Simulation summary

ordered Ta<sub>0.5</sub>Nb<sub>0.5</sub>P [Imm2, #44], +2% biaxial strain in the (100) plane by GGA-PBE => cell volume per atom 16.3 Å³/atom